DFT results

Task: estimate the harmonic transition-state theory on r2SCAN+rVV10//rev-vdW-DF2 result for HI* dissociation into H* and I* on Cl-covered Ru(0001) (6.9 Cl atoms nm⁻²) (1.02 nm² cell) (remark: the same calculation in rev-vdW-DF2 missed its lab check on clean surfaces' barriers; any barrier to entering the layer is left out).
Answer: base-10 logarithm of the reaction probability per incident gas molecule at 300 °C, if not blocked by the layer -0.5